## Ni3Fe2 (001) (Immm), 12.6 Å thick
DFT-LDA results
vacuum work function: 4.5 eV

## Ag2Th (11-20) (P6/mmm), 12.0 Å thick
DFT (r2SCAN) results
vacuum work function: 3.7 eV

## Ti2SiGe3 (C2), (100) surface, 8.6 Å film
DFT-LDA results
vacuum work function: 4.5 eV

## AuPd, (001) surface slab, ≈12-Å-thick layer, film plane {111} in the underlying cubic frame, outermost Pd exchanged for Pt
DFT (r2SCAN) results
vacuum work function: 5.5 eV

## WTa2 (Fmmm), (010) surface, 11.5 Å film
DFT (PBE) results
vacuum work function: 4.5 eV

## TiZrSe4 (P2/m), freestanding sheet, 3-layer slab
PBE+D2 results
vacuum work function: 5.4 eV

## metallic silver (111), 9.4 Å thick
DFT (PBE) results
vacuum work function: 4.5 eV
measured: work function 4.5 eV (single crystal, (111) face, 298 K, UPS secondary electron cutoff)

## titanium(II) selenide (100) (Pnma), 12.8 Å thick
DFT (PBE) results
vacuum work function: 4.5 eV

## Ru2GeSi (100) (P21), 14.4 Å thick
DFT-LDA results
vacuum work function: 4.8 eV

## Ga2Zr3 (100) (P4/mbm), 7.3 Å thick
DFT (PBE) results
vacuum work function: 3.3 eV

## CuCa2O2Br2, freestanding sheet
DFT (PBEsol) results
vacuum work function: 5.5 eV

## MoNb (100) (Cmmm), 9.7 Å thick
DFT (PBE) results
vacuum work function: 3.7 eV

## Ga3Ti (111) (Pm-3m), 4.5 Å thick
DFT-LDA results
vacuum work function: 4.4 eV

## InTi2C (11-20) (P63/mmc), 6.2 Å thick
DFT (PBE) results
vacuum work function: 3.4 eV

## WC-type molybdenum monophosphide (11-20), 6.4 Å thick
DFT (PBEsol) results
vacuum work function: 4.6 eV

## ZrTiSi2 (Pmn21), (100) surface, 5.6 Å film
DFT (PBEsol) results
vacuum work function: 3.9 eV